DFT results

Within HSE06 hybrid DFT, Mg2Ge3O8 in C2/m, no. 12 is found to have a K_HSE06 of 162 GPa, a shear modulus (HSE06) of 68 GPa and a modulus of elasticity (HSE06) of 179 GPa.

Al2MgTe4 in I-4, no. 82 was studied in HSE06 hybrid DFT, where its K_HSE06 equals 28.1 GPa, its shear modulus (HSE06) equals 16 GPa and its modulus of elasticity (HSE06) equals 41 GPa.

Within HSE06 hybrid DFT, AlGaCu2S4 in I-4, no. 82 is found to have a K_HSE06 of 80 GPa, a shear modulus (HSE06) of 37 GPa and a modulus of elasticity (HSE06) of 95.5 GPa.

Within HSE06 hybrid DFT, Ba2Sr2Bi2O in I4/mmm is found to have a K_HSE06 of 37.8 GPa, a shear modulus (HSE06) of 25 GPa and a modulus of elasticity (HSE06) of 61 GPa.

ZnErCsTe3 in Cmcm, no. 63 was studied in HSE06+D3, where its K_HSE06 equals 25 GPa, its shear modulus (HSE06) equals 17 GPa, its modulus of elasticity (HSE06) equals 42 GPa, its Debye-averaged speed of sound equals 1.851 km s⁻¹ and its G_min equals 10.8 GPa.

Within HSE06 hybrid DFT, CeZrF7 in P21 is found to have a K_HSE06 of 52 GPa, a shear modulus (HSE06) of 25 GPa and a modulus of elasticity (HSE06) of 65 GPa.

Within HSE06+D3, wurtzite CdTe in P6_3mc, no. 186 is found to have a K_HSE06 of 46 GPa, a shear modulus (HSE06) of 13 GPa, a modulus of elasticity (HSE06) of 37 GPa, a Debye-averaged speed of sound of 1.693 km s⁻¹ and a G_min of 11.2 GPa. Experimentally, CdTe (4-coordinated) has a bulk modulus of 42 GPa. Experimentally, CdTe (F-43m) has a shear modulus of 14.2 GPa and a Young's modulus of 37.3 GPa.

Within HSE06 hybrid DFT, Ca2PbSiN4 in I-42m is found to have a K_HSE06 of 120.8 GPa, a shear modulus (HSE06) of 29 GPa and a modulus of elasticity (HSE06) of 82 GPa.